[DFT-PBE] ε-Ti2N (P42/mnm): DOS within ~0.2 eV of EF = 0.501 states/eV per atom, direction-averaged Drude plasma frequency = 3.783 eV, ab-plane unscreened plasma frequency = 3.054 eV, c-axis Drude plasma frequency = 4.928 eV, bulk resistivity × MFP, directional mean = 13.06 10⁻¹⁶ Ω m², in-plane ρλ product = 20.37 10⁻¹⁶ Ω m²
[optB88-vdW] TaMoS4 (P-6m2): DOS within ~0.2 eV of EF = 0.392 states/eV per atom
[PBEsol+SOC] BaMnS3 (P63/mmc), spins ferromagnetic (remark: doubtful): DOS within ~0.2 eV of EF = 0.182 states/eV per atom
[DFT (LDA)] zinc-blende iron mononitride (F-43m), at 12 GPa (remark: doubtful): DOS within ~0.2 eV of EF = 0.607 states/eV per atom, average Fermi velocity = 3.891 10⁵ m/s
[DFT-PBEsol] KEuHfWO6 (F-43m), at 4.5 GPa (remark: doubtful): DOS within ~0.2 eV of EF = 0.292 states/eV per atom, spin polarization near EF = 30.02 %
[DFT-r2SCAN] LiZrNbAg (Pmm2), +2% biaxial strain in the (100) plane: DOS within ~0.2 eV of EF = 0.897 states/eV per atom, mean in-plane stress (negative in compression) = 2.557 GPa
[DFT-PBE] RuIr (Pm-3m): DOS within ~0.2 eV of EF = 1.803 states/eV per atom, average Fermi velocity = 3.421 10⁵ m/s, spin polarization near EF = 5.92 %, maximum site-projected spin moment = 0.577 μB
[rev-vdW-DF2] TiNi2Zn (Fm-3m): DOS within ~0.2 eV of EF = 0.784 states/eV per atom, average Fermi velocity = 3.433 10⁵ m/s
[DFT-PBEsol] HfNbO4 (P-4m2): DOS within ~0.2 eV of EF = 0.653 states/eV per atom
[PBEsol+D3(BJ)] Au3CuSn4 (P2/m), -3% uniaxial strain along [001]: DOS within ~0.2 eV of EF = 0.323 states/eV per atom
[DFT-PBE] Ti3MoSi3Ge (Pm), +2% biaxial strain in the (001) plane, other dimensions held: DOS within ~0.2 eV of EF = 0.617 states/eV per atom
[DFT-PBEsol] Cu3Se2 (Cmm2): DOS within ~0.2 eV of EF = 0.833 states/eV per atom
[MS2] InGaNAs (P3m1): DOS within ~0.2 eV of EF = 0.093 states/eV per atom
[DFT-PBE] CoAl2B6 (R-3m) (remark: not the ground state): DOS within ~0.2 eV of EF = 0.338 states/eV per atom, spin polarization near EF = -45.99 %, maximum site-projected spin moment = 1.492 μB
[rVV10] LaRu3Si2 (P6/mmm): DOS within ~0.2 eV of EF = 0.928 states/eV per atom
[DFT-PBE] Sr2RuBiO6 (P4/mmm), on the lattice of Sr2RuNbO6: DOS within ~0.2 eV of EF = 0.335 states/eV per atom, maximum site-projected spin moment = 1.228 μB
[DFT-PBEsol] HfNbCr2Mo4 (P4/mmm), +2% uniaxial strain along [001], other dimensions held (remark: doubtful: the average over energy may be far from the value at the Fermi level itself, and can even change the other way): DOS within ~0.2 eV of EF = 0.715 states/eV per atom
[TPSS] Nb3V3SnGe (Pmm2): DOS within ~0.2 eV of EF = 1.313 states/eV per atom
[PBE+D3(BJ)] TaWSe4 (P-6m2), +2% uniaxial strain along [11-20]: DOS within ~0.2 eV of EF = 0.430 states/eV per atom, strain energy per atom = 3.833 meV atom⁻¹, σ_uniaxial (tensile > 0) = 3.032 GPa
[DFT-PBEsol] Zr2CO (R-3m): DOS within ~0.2 eV of EF = 0.299 states/eV per atom, average Fermi velocity = 6.443 10⁵ m/s
[DFT-PBE] hexagonal close-packed calcium, started as Cmcm: DOS within ~0.2 eV of EF = 1.179 states/eV per atom, direction-averaged Drude plasma frequency = 3.645 eV, ab-plane unscreened plasma frequency = 3.270 eV, c-axis Drude plasma frequency = 4.297 eV, bulk resistivity × MFP, directional mean = 19.95 10⁻¹⁶ Ω m², in-plane ρλ product = 25.64 10⁻¹⁶ Ω m²
[DFT-PBE] BaCaCd2Si2 (Pmm2): DOS within ~0.2 eV of EF = 0.405 states/eV per atom
[DFT-r2SCAN] TaNb3C4 (Pmmm): DOS within ~0.2 eV of EF = 0.333 states/eV per atom
[WC] Pd3Fe (C2/m): DOS within ~0.2 eV of EF = 0.927 states/eV per atom, average Fermi velocity = 3.386 10⁵ m/s, spin polarization near EF = -59.18 %, maximum site-projected spin moment = 3.131 μB [observed: Pd3Fe (AuCu3 type, Pm-3m): ordered moment = 2.73 μB (for Fe, literature value, atomic order possibly incomplete)]